Simulation summary

| crystal | space group | functional | computed minimum direct band gap [eV] | computed E_g (with SOC) [eV] | crystallographic density D_x [g/cm^3] | energy relative to competing phases [meV atom⁻¹] |
|---|---|---|---|---|---|---|
| BaSn2Cl6 | P21/c | HSE06+D3 | 4.44 | 4.31 | 3.98 | -5 |